[HISS] chlorine incorporated in place of oxygen in an amorphous oxide of In, Ga and Zn in the atomic ratio 3:2:1, parent site O, CN = 3: Zn (2.01 Å), In (2.04 Å), In (2.10 Å) (remark: a learned potential made the glass; not checked against measurements; one site in one model): Fermi level, counted upwards from the conduction band minimum, at which the ion takes two electrons and parts into a neutral O vacancy and a distant ion (charge +1) = 0.24 eV
[LAK on r2SCAN geometries] amorphous phase of In-Ga-Zn-O with 1:2:1 cation stoichiometry, O atom (bonded to 2 In, 1 Ga and 1 Zn at 1.85 to 2.33 Å), quenched sample no. 8, free of defects (remark: such values missed their lab check; a learned potential made the glass; the sign means little, as η is near 1): ¹⁷O QCC (C_Q) = -1.93 MHz
[HSE06] interstitial H near the interface of SiO2 on relaxed Si0.25Ge0.75(001), d = 0.4 Å from interface 1 into Si0.25Ge0.75, q = +1: 2 Si neighbours, q = -1: 1 Si neighbours (remark: one site in one model; its rebonding leaves an atom further out short of a bond; this method missed its lab check): ε(+1/-1) − E_VBM, Si0.25Ge0.75 = 0.49 eV, E_C − E_t (+1/-1, Si0.25Ge0.75) = 0.34 eV, Fermi level above the amorphous SiO2 VBM at which charge states +1 and -1 have equal formation energy = 4.85 eV, trap depth below the conduction band of amorphous SiO2, +1/-1 transition = 2.63 eV
[r2SCAN-D4/SMD//B3LYP-D4 with 12 explicit outer waters] the aqueous equilibrium [Ca(SO4)(H2O)7] ⇌ [Ca(SO4)(OH)(H2O)5]⁻ + H2O + H⁺, ligand, in any protonation state: sulfate (remark: the same calculation in ωB97M-V/SMD missed its lab check; the method's mean absolute error on like measurements is 2.6 log units): acidity constant pK_a at 25 °C = 11.4